First-principles data

BGa2In3N6 [P3m1, #156]; SCAN; calculated Eg^dir 0.365 eV